DFT results

Calculations on DB_As (back bonds to two Ga) near the interface between Al2O3 and (001)-oriented GaAs with As termination (0.7 Å into the GaAs from interface 1, the upper As-terminated (001) face of GaAs against Al2O3, total charge 0, reaction: among the atoms of As• + NH3, a step that breaks As-As, Al-N and N-H and forms As-N, As-H and Al-N) with RPBE (remark: one path at one site in one model; a more direct path may be much lower; not checked against measurements) yield an energy of the transition state relative to the neutral dangling bond alone and NH3 in the gas of 2.68 eV.